DFT results

compound  symmetry  case  functional  remark  result  expt.
NaLiS2  C2/m  -  PBEsol  -  θ_D^el 386.0 K  -
defect chalcopyrite ZnGa2Se4  -  -  PBEsol  -  ρ 5.253 g/cm3; average nearest-neighbor distance ⟨d_NN⟩ 2.426 Å; a 5.505 Å; lattice parameter c 10.86 Å; mean interatomic distance between gallium and its 4 nearest neighbouring atoms 2.423 Å  density = 5.21 g/cm³ (defect chalcopyrite, structure assignment uncertain), a = 5.496, c = 10.99 Å (thiogallate)
V2WTi  Fm-3m  -  PBEsol  -  a 6.121 Å; ρ 9.662 g/cm3; average nearest-neighbor distance ⟨d_NN⟩ 2.650 Å; shortest nearest-neighbor distance 2.650 Å  -
FePt  -  (110) film, about 8 Å thick, with Mo for the outermost Fe  PBEsol  doubtful  average nearest-neighbor distance ⟨d_NN⟩ 2.596 Å; vertical height h between the lowest and highest atoms 5.731 Å; nearest-neighbour distance from a substitution site to the rest of the slab 2.609 Å  -
hexagonal WSi2 (11-20)  P6222  5.3 Å film  LDA  -  calculated band gap 0.00 eV  WSi2 (hexagonal, P6222): band gap = 0.4 eV (film, resistivity vs temperature)
ordered Cd0.5Hg0.5Se  P1  neutral selenium vacancy defect (VSe) (site 6 of 6), 24-atom cell  PBE  -  calculated widest band gap in the vicinity of the Fermi level 0.446 eV; calculated electronic gap between occupied and empty levels 0.446 eV  -
S1 Se1 Sn1  P3m1  -  HSE03  -  calculated minimum vertical band gap 1.617 eV  -
HfCoSi  F-43m  (110) surface, 6.1 Å film  PBEsol  -  magnetic moment 0.00 μB per atom  -
ordered W0.5Mo0.5O3  Pm  2D sheet, 2 layers  PBE0@PBE  doubtful  IP 9.16 eV  -
Bi1 I1 Te1  P3m1  -  r2SCAN+D3(BJ)  -  cell volume per atom 38.6 Å³/atom  -
Ge3 Si2 Sn1  I-4m2  neutral silicon vacancy defect (VSi), 30-atom cell, from the pure elements  MACE-MPA-0 (machine-learned potential)  -  defect formation energy 1.55 eV  -
As1 Ga1 In1 N1  Pmc21  -  PBEsol  -  ρ 6.121 g/cm3; average nearest-neighbor distance ⟨d_NN⟩ 2.140 Å; a 3.807 Å; length of lattice vector b 6.526 Å; lattice parameter c 5.973 Å; mean interatomic distance between nitrogen and its 4 nearest neighbouring atoms 2.094 Å  -
Nb2 Si6 Ta1  C222  -  revTPSS  doubtful: it includes the strain energy of another functional's geometry  mixing energy relative to TaSi2 and NbSi2 in the P6222 structure -0.838 meV/atom  -
Al1 In1 O3  R3m  neutral aluminum vacancy defect (VAl), 35-atom cell, from the pure elements  PBE  -  defect formation energy 10.75 eV  -
Al3 Ga1 N3 P1 (11-20)  P3m1  5.0 Å film  PBE  -  average nearest-neighbor distance ⟨d_NN⟩ 1.915 Å; separation of the film's two opposite outermost atomic planes 4.449 Å; shortest nearest-neighbor distance 1.799 Å  -
ordered W0.5Mo0.5S2  -  2D sheet, under +1% of biaxial strain in its plane  PBE  -  electron affinity 4.16 eV  -
ordered Al0.75Ga0.25Se  I-42m  -  PET-OMat-S (machine-learned potential)  -  ΔH_f -0.37 eV atom⁻¹  -
Fe3 Ge2 Hf3 Pb1  P-62m  -  SevenNet-0 (machine-learned potential)  doubtful: the cell and its end members may not have kept one structure  mixing energy relative to HfFeGe and HfFePb in the P-62m structure 8.505 meV/atom  -
Si6 Ta1 W2  C2/m  -  LDA  -  N(E) within ~0.4 eV of E_F 0.229 states/eV per atom  -
InAlP2  P-4m2  -  PBEsol  -  calculated widest band gap in the vicinity of the Fermi level 1.326 eV; calculated electronic gap between occupied and empty levels 1.326 eV  Al0.5In0.5P (alloy, F-43m): smallest direct gap = 2.61 eV (film, 6e+17 carriers per cm³, p-type cladding layer in laser structure, photoreflectance)
Al1 As1 Ga1 Sb1  I212121  -  PBE  -  mean interatomic distance between antimony and its 4 nearest neighbouring atoms 2.676 Å  -
O8 Sc1 Ta2 Y1  P2  -  PBEsol  -  cell volume per atom 12.0 Å³/atom  -
C2 Cr1 Mo1 (10-10)  P-3m1  7.3 Å film  r²SCAN  doubtful  vacuum work function 4.57 eV  -
CdHg2Te3  -  (010) film, about 14 Å thick ({110} on the underlying cubic axes), with S for the outermost Te  PBEsol  -  average nearest-neighbor distance ⟨d_NN⟩ 2.663 Å; vertical height h between the lowest and highest atoms 11.02 Å; nearest-neighbour distance from a substitution site to the rest of the slab 2.506 Å  -
Cd1 O3 Zr1  R32  -  LDA  doubtful: it includes the strain energy of another functional's geometry  ΔH_f -2.68 eV atom⁻¹  -
Pd2HgCoO4  C2/m  (100) surface, 17.7 Å film  PBE  doubtful: it includes the strain energy of another functional's geometry  γ_surf 1.62 J/m^2  -
ordered Sn0.5Ge0.5 (110)  F-43m  8.8 Å film, hydrogen-capped  PET-OMAD-S (machine-learned potential)  -  γ (relative to bulk and molecular H2) 0.420 J/m^2  -
Al1 Ga3 In2 Sb6  C222  -  PBE  -  ΔH_f 0.03 eV atom⁻¹  -
bcc Cr (001)  -  12.7 Å film  LDA  doubtful  N(E) within ~0.2 eV of E_F 0.867 states/eV per atom; DOS spin polarization near E_F -0.92 %; maximum site-projected spin moment 1.612 μ_B  -
MgZnO2  R-3m  neutral Zn vacancy, under -1.6% of biaxial strain in the (0001) plane ({111} on the underlying cubic axes), 28-atom cell  PBEsol  doubtful: the moment doesn't fit the electron count, so bands are partly filled on this k-mesh  net spin magnetisation per cell 1.276 μ_B; maximum site-projected spin moment 0.082 μ_B  -
N8 Si3 Zr3  R3  neutral nitrogen vacancy defect (VN) (next to 3 Si), 28-atom cell, from the pure elements  PBEsol  -  defect formation energy 4.65 eV  -
Al1 N4 Sc2 Y1  Pmmm  -  r²SCAN  -  harmonic mean of the directional hole effective masses 0.391 mₑ  -